Calculated properties

Mo2O2ICl7 (space group #1) | GLLB-SC (remark: doubtful) | m_h* (harmonic average over directions): 3.417 m0